CsScZr2N4 (space group R-3m) by DFT-r2SCAN => heat of formation -1.6 eV/atom
PbHg6As2S2F6 (space group P3m1, no. 156) by DFT-r2SCAN => bulk modulus B_0 15 GPa
KB4CN3 (space group P63/mmc), (0001) surface by DFT-r2SCAN => ionization energy 1.4 eV
Li2MgSiTe4 (space group I-4, no. 82) by HSE06+D3 => heat of formation -0.7 eV/atom
Gd2Th2UO10 (space group R-3m, no. 166) by DFT-HSE06 => calculated energy gap 3.0 eV
ordered Ge0.2Si0.8C (space group I-4, no. 82) by DFT-r2SCAN => heat of formation -0.2 eV/atom
LiIrBe2 (space group Fm-3m, no. 225) by r²SCAN+rVV10 => calculated energy gap 0.0 eV
InMo3Re3Te6Se2 (space group R3), interstitial H by the study of a defect (r²SCAN+rVV10, against HSE06's band edges) => E_f(defect) at E_F = (E_V + E_C)/2 for the most favorable chemical potentials 1.63 eV
GaAlSe3 (space group Pnma, no. 62) by r²SCAN+rVV10 => bulk modulus B_0 40 GPa
Sc3Ag2Zn2 (space group C2/m) by DFT-r2SCAN => total magnetic moment per atom 0.0 μB per atom
Pr13In4As10 (space group Immm) by r²SCAN+rVV10 (remark: 4f levels left out) => calculated energy gap 0.0 eV
TiSi2 (space group I4/mmm), (110) surface by RPBE => RPBE-calculated hydrogen adsorption energy ΔE_H* -0.12 eV
Cu17AlP9 (space group I-4m2, no. 119) by DFT-r2SCAN => average volume per atom 14 Å3/atom
Mg30HgZnSe31 (space group P4mm, no. 99) by r²SCAN+rVV10 => total magnetic moment per atom 0.0 μB per atom
MgGe2Te2 (space group P-3m1, no. 164) by DFT-HSE06 => calculated energy gap 0.0 eV
BiIn2AsS2 (space group P3m1) by rev-vdW-DF2 => total magnetic moment per atom 0.0 μB per atom